vanadium trialuminide in I4/mmm, TiAl3-type (D0_22), 0.2 at.% V-rich by PBEsol + transition-state theory with r2SCAN vibrations (remark: the same calculation in r2SCAN missed its lab check on diffusion in compounds; a lower path may exist) → Arrhenius activation energy at 300 °C of the net-transport (not tracer) diffusivity of V (in the basal plane) 2.30 eV, log10 of the net-transport (not tracer) diffusivity of V in cm²/s at 100 °C (in the basal plane) -35.1, log10 of the net-transport (not tracer) diffusivity of V in cm²/s at 300 °C (in the basal plane) -24.3, log10 of the net-transport (not tracer) diffusivity of V in cm²/s at 400 °C (in the basal plane) -21.3